DFT results

formula, space group, system, method, remark, result
cubic NiSi2, Fm-3m, -, PBEsol+DMFT, -, maximum PM-phase persistent d-shell moment 0.022 μ_B; highest instantaneous on-site magnetic moment of the d electrons 0.971 μ_B; quasiparticle mass renormalisation 1.062
monoclinic Fe6Co4NiPd, C2/m, -, PBEsol+DMFT, -, maximum PM-phase persistent d-shell moment 2.365 μ_B; highest instantaneous on-site magnetic moment of the d electrons 2.649 μ_B
orthorhombic Zr6Cr3Ir2Au, Cmmm, -, PBEsol+DMFT, -, maximum PM-phase persistent d-shell moment 1.415 μ_B; highest instantaneous on-site magnetic moment of the d electrons 2.423 μ_B; quasiparticle mass renormalisation 1.717
Fe3Co2Pd, P2/m, -, PBEsol+DMFT, -, maximum PM-phase persistent d-shell moment 2.444 μ_B; highest instantaneous on-site magnetic moment of the d electrons 2.695 μ_B
TaTiW6, P4/mmm, -, PBEsol+DMFT, -, maximum PM-phase persistent d-shell moment 0.088 μ_B; highest instantaneous on-site magnetic moment of the d electrons 1.587 μ_B; quasiparticle mass renormalisation 1.022
tetragonal CrCoNi2, P4/mmm, -, PBEsol+DMFT, -, maximum PM-phase persistent d-shell moment 1.977 μ_B; highest instantaneous on-site magnetic moment of the d electrons 2.770 μ_B; quasiparticle mass renormalisation 2.886
L11 CuNi, -, -, PBEsol+DMFT, -, maximum PM-phase persistent d-shell moment 0.254 μ_B; highest instantaneous on-site magnetic moment of the d electrons 1.005 μ_B; quasiparticle mass renormalisation 2.017
tetragonal Ni5Au, P4/mmm, -, PBEsol+DMFT, -, maximum PM-phase persistent d-shell moment 0.380 μ_B; highest instantaneous on-site magnetic moment of the d electrons 1.042 μ_B; quasiparticle mass renormalisation 2.530
rhombohedral Mg2RuGa3, R-3m, -3% isotropic strain within the (0001) plane, PBEsol+DMFT, -, maximum PM-phase persistent d-shell moment 0.071 μ_B; highest instantaneous on-site magnetic moment of the d electrons 1.367 μ_B; quasiparticle mass renormalisation 1.075
tetragonal TiSiO4, I-4, -1.5% isotropic strain within the (001) plane, PBEsol+DMFT, -, maximum PM-phase persistent d-shell moment 0.000 μ_B; highest instantaneous on-site magnetic moment of the d electrons 1.203 μ_B
tetragonal MnTlAl2, I4/mmm, -, PBEsol+DMFT, not the ground state, maximum PM-phase persistent d-shell moment 3.099 μ_B; highest instantaneous on-site magnetic moment of the d electrons 3.343 μ_B
Hf2Pd3PtAu2, C222, -, PBEsol+DMFT, -, maximum PM-phase persistent d-shell moment 0.018 μ_B; highest instantaneous on-site magnetic moment of the d electrons 0.747 μ_B; quasiparticle mass renormalisation 1.004